DFT results

Crystal, Space group, Functional, Frequency of the lowest Γ-point optical mode (negative values denote imaginary frequencies) [cm-1]
CaB6, "Pm-3m, No. 221", r2SCAN meta-GGA, 139.2